crystal  space group  functional  electron mean free path λ at room temperature (r2SCAN, with any SOC correction) [nm]  intrinsic (phonon-limited) resistivity ρ$_e$-ph at room temperature (r²SCAN plus SOC correction, if any) [μΩ-cm]
BaMg2Ag3  Cmcm  phonons alone in r2SCAN, at 300 K  6.9  32.03